## amorphous Al2O3 with 7.2 OH per nm², reaction C8H17S* + H* → OctSH at a full inhibitor layer of 1-octanethiol (bound by OctSH + OH* → C8H17S* + H2O; 4.5 per nm²), 1.11 nm² cell
r²SCAN+rVV10 results
remark: one patch of a glass that a learned potential made; the saddle may be that of another motion; the slab has a lower form
dTS(H–S) of the bond formed in the reaction: 1.34 angstrom
dTS(O–H) of the bond cleaved in the reaction: 4.06 angstrom
dTS(S–Al) of the bond cleaved in the reaction: 2.47 angstrom
lower bound on ν_imag of the transition state: 486 1/cm
zero-point energy correction to the activation energy: -0.07 eV

## non-crystalline Ta2O5 with 4.7 surface OH groups per square nanometer, reaction C4H9S* + H2 → BuSH + H* at a full inhibitor layer of butanethiol (bound by BuSH + OH* → C4H9S* + H2O; 3.1 per nm²), surface cell area 1.27 nm²
r²SCAN+rVV10 results
remark: one patch of a glass that a learned potential made; the slab has a lower form
dTS(H–S) of the bond formed in the reaction: 1.53 angstrom
dTS(H–Ta) of the bond formed in the reaction: 1.90 angstrom
H-H distance at the transition state, for a bond that the reaction breaks: 1.18 angstrom
dTS(S–Ta) of the bond cleaved in the reaction: 2.65 angstrom
lower bound on ν_imag of the transition state: 642 1/cm
ZPE correction to the transition-state energy, relative to the separated reactants: 0.08 eV

## bare Co(0001), reaction C4H9S* + H2O → BuSH + OH* at a full inhibitor layer of butanethiol (bound by BuSH → C4H9S* + ½ H2; 6.1 per nm²), 1.47 nm² cell
r²SCAN+rVV10 results
dTS(H–S) of the bond formed in the reaction: 1.48 angstrom
dTS(O–H) of the bond cleaved in the reaction: 1.37 angstrom
smallest of the 3 scissile sulfur–cobalt bond distances at the transition state: 2.28 angstrom
longest sulfur–cobalt distance in the transition state among the 3 such bonds broken in the reaction: 2.86 angstrom
lower bound on ν_imag of the transition state: 601 1/cm
ZPE correction to the transition-state energy, relative to the separated reactants: -0.03 eV

## bare Ru(0001) surface, reaction C6H13S* + H2O → HexSH + OH* at a full inhibitor layer of hexanethiol (bound by HexSH → C6H13S* + ½ H2; 5.7 per nm²), surface cell area 1.57 nm²
r²SCAN+rVV10 results
dTS(H–S) of the bond formed in the reaction: 1.53 angstrom
dTS(O–H) of the bond cleaved in the reaction: 1.32 angstrom
smallest of the 3 scissile sulfur–ruthenium bond distances at the transition state: 2.40 angstrom
longest sulfur–ruthenium distance in the transition state among the 3 such bonds broken in the reaction: 3.33 angstrom
lower bound on ν_imag of the transition state: 740 1/cm
ZPE correction to the transition-state energy, relative to the separated reactants: -0.07 eV

## bare W(110) surface, reaction C6H13S* + H2O → HexSH + OH* at a full inhibitor layer of hexanethiol (bound by HexSH → C6H13S* + ½ H2; 6.1 per nm²), surface cell area 1.48 nm²
r²SCAN+rVV10 results
remark: an unconfirmed saddle; the reference surface relaxed to a lower form; the saddle may be that of another motion
dTS(H–S) of the bond formed in the reaction: 1.38 angstrom
dTS(O–H) of the bond cleaved in the reaction: 1.62 angstrom
smallest of the 3 scissile sulfur–tungsten bond distances at the transition state: 2.42 angstrom
longest sulfur–tungsten distance in the transition state among the 3 such bonds broken in the reaction: 3.16 angstrom
lower bound on ν_imag of the transition state: 69 1/cm